r²SCAN+rVV10 gives a Cl atom (bonded to 3 Co of the surface; one of 2 alike) of reacted SiCl4 (split into Cl2Si (on Co) and 2 × Cl (on Co)) on adsorbate-free Co (0001) facet (θ = 1.19 nm⁻²) (remark: other products may be lower) a length of the shortest bond from chlorine to surface cobalt of 2.31 Å, a d_max(Cl–Co) to the surface of 2.34 Å and a vertical distance above the highest heavy atom of the adsorbate-free surface of 1.9 Å.